r2SCAN-L run on kagome FeGe finished: density of states within about 0.2 eV of the Fermi energy = 0.806 states/eV per atom, spin polarisation near the Fermi level = -3.54 %, largest local magnetic moment (spin contribution) = 1.870 μB; vs observed: ordered moment = 1.7 μB (hexagonal, for Fe, neutron diffraction)
DFT (PBEsol) run on La2CoAg [P21/m], +0.75% uniaxial strain along [010] finished: density of states within about 0.2 eV of the Fermi energy = 0.746 states/eV per atom
MACE-MPA-0+D3(BJ) (machine-learned potential) run on Sr4PBiSe [I4mm] finished: softest optical mode frequency at q = 0 (negative if unstable) = -57.16 1/cm
DFT-LDA run on HfRuBr6 [P-31m] finished: E_f = -1.28 eV atom⁻¹
DFT (PBEsol) run on LaCoAl6 [P4/mmm] finished: density of states within about 0.2 eV of the Fermi energy = 0.416 states/eV per atom
r2SCAN+SOC run on ZrRhGa [P-6m2] finished: atomic volume = 16.8 Å3/atom
PET-OMat-S (machine-learned potential) run on SnHgS2 [P3m1] finished: E_f = -0.28 eV atom⁻¹
PET-OMat-S (machine-learned potential) run on PtIn4 [Im-3m] finished: softest optical mode frequency at q = 0 (negative if unstable) = -68.57 1/cm